First-principles data

monoclinic BiRuF7 (C2/m, #12); r²SCAN+rVV10 (remark: the magnetic order is undecided); magnetic moment: 0.00 μB/atom
orthorhombic La2FeTe4 (Immm, #71); r²SCAN+rVV10; cell volume per atom: 29.2 Å³ per atom
orthorhombic Nb8Ge (Fmmm, #69); r2SCAN meta-GGA; shear modulus G: 45 GPa; elastic modulus: 125 GPa
Cd4Nb2O9 (P3c1); r2SCAN meta-GGA; ΔHf: -2.04 eV/atom
triclinic Sc2Fe (P-1, #2); r2SCAN meta-GGA; crystallographic density Dx: 4.07 g/cm3; formation energy with respect to competing phases: 108 meV/atom; E_coh per atom: 4.21 eV/atom; total density of states (TDOS) at EF: 0.64 per eV per atom
Li22Cu4O13 (C2/m); r2SCAN meta-GGA; cell volume per atom: 8.7 Å³ per atom
cubic CaCu3Tc4O12 (Im-3, #204); r²SCAN+U; noncollinear stabilization energy with the crystal structure held fixed: 15.0 meV per magnetic atom; noncoplanar stabilization energy relative to the most stable coplanar or collinear spin configuration: 0.0 meV per magnetic atom; net magnetization after relaxing the spin orientations: 0.09 T; m_net per magnetic atom (spins free to rotate): 0.24 μ_B
monoclinic ZnCrF4 (P2/c, #13); r²SCAN+U; maximum magnetic moment on an individual atom: 3.12 μ_B; saturation magnetisation μ_0M_s: 0.00 T; magnetic energy difference ΔE = E_other − EFM (lowest-energy other order): -2 meV per magnetic atom
monoclinic Ni2CoS6 (P21/c, #14); r2SCAN meta-GGA; shear modulus G: 70 GPa; elastic modulus: 171 GPa
monoclinic Sr4Y4Mn2Fe3Zr3O24 (Cc, #9); HSE06 hybrid DFT; ΔHf: -2.91 eV/atom
monoclinic V2SiO6 (P21/m, #11); r²SCAN+U; ΔHf: -2.59 eV/atom
rhombohedral Ba4TiIr2O12 (R-3m, #166); LDA+U, by the generalised Bloch theorem; GBT spin-spiral energy gain ΔE vs. the lowest collinear state: 3.1 meV per magnetic atom; pitch length of the magnetic spiral calculated with the generalized Bloch theorem: 19 angstrom
rhombohedral TaWFe6 (R-3m, #166); r2SCAN meta-GGA; ΔHf: 0.17 eV/atom
La8Cu8MnO17 (P3m1); r²SCAN+U; calculated minimum vertical gap between the valence and conduction bands: 2.32 eV
tetragonal Nb2Mn (I4/mmm, #139), double counting: fixed, bands: r2scan, kelvin: 600; r²SCAN+DMFT at 600 K with a fixed double counting, paramagnetic; paramagnetic DMFT band gap: 0.0 eV; DMFT mass enhancement: 1.10; Sommerfeld constant per formula unit calculated within DMFT: 4.0 mJ/(mol K²); maximum single-axis long-lived local moment of the paramagnetic phase from DMFT: 0.10 μ_B; maximum root-mean-square z component of the instantaneous local moment in DMFT: 1.78 μ_B
tetragonal MnPdAl (P4/mmm, #123); r2SCAN meta-GGA; calculated electronic band gap: 0.00 eV